Simulation summary

the reaction Ru(cymene)* → Ru* + cymene* on Ru(10-15), cymene: p-cymene by harmonic transition-state theory on optB88-vdW//rev-vdW-DF2 (remark: the same calculation in rev-vdW-DF2 missed its lab check on barriers; an adsorbate's ring lies on the surface, and has nearly left its metal; DFT didn't follow the whole path; an earlier saddle may be higher) => log10 kf(200 °C) in s⁻¹ 1.3, log10 kf(300 °C) in s⁻¹ 3.5, log10 kf(400 °C) in s⁻¹ 5.0